DFT results

compound & system & method & remark & electrical resistivity in the T → 0 limit [uOhm cm] \\
\hline
a-Ru54Al36C10 & melt-and-quench structure, atoms held fixed & LDA + Kubo-Greenwood on PBEsol geometries & the same calculation in r2SCAN missed its lab check on glasses; a learned potential made the glass & 199 \\